At the r²SCAN+rVV10 level, Tl(IO3)(SeO4) (space group P1, No. 1) shows an enthalpy of formation of -0.60 eV/atom.
At the r2SCAN level, Ti10C9Bi (space group P3m1) shows an enthalpy of formation of -0.89 eV/atom.
According to r²SCAN+rVV10, Ti6Sn4W3MoO32 (space group P1) has an enthalpy of formation of -2.60 eV/atom.
According to r2SCAN, Tb5SiSe4 (space group I4/m, No. 87) has an enthalpy of formation of -1.91 eV/atom.
According to r2SCAN, Zr9C6As4 (space group R-3m, No. 166) has an enthalpy of formation of -0.94 eV/atom.
According to r2SCAN, NiCu12Ga3 (space group P63/mmc, No. 194) has an enthalpy of formation of -0.07 eV/atom.
At the r2SCAN level, BaZr9C6O6 (space group C2/m, No. 12) shows an enthalpy of formation of -2.10 eV/atom.
At the r2SCAN level, Zr2Nb3AlGeSi2 (space group P41, No. 76) shows an enthalpy of formation of -0.79 eV/atom.
According to r²SCANh, Ag15Cd8GaGe8S32 (space group P1, No. 1) has an enthalpy of formation of -0.47 eV/atom.
At the r²SCANh level, ScAsS (space group Pnma, No. 62) shows an enthalpy of formation of -1.49 eV/atom.
According to r2SCAN, BaCu2O4 (space group P2/m) has an enthalpy of formation of -1.41 eV/atom.
At the r2SCAN level, GaAl2Ge2As3 (space group R3m, No. 160) shows an enthalpy of formation of -0.40 eV/atom.
At the r2SCAN level, Y2NiSi3 (space group Fmmm) shows an enthalpy of formation of -0.91 eV/atom.
According to HSE06, Zn2PtO4 (space group P21/m, No. 11) has an enthalpy of formation of -1.10 eV/atom.
According to r2SCAN, SbB5As4O20 (space group I-4, No. 82) has an enthalpy of formation of -1.80 eV/atom.
At the r²SCAN+rVV10 level, SbP4 (space group P2/m, No. 10) shows an enthalpy of formation of 0.06 eV/atom.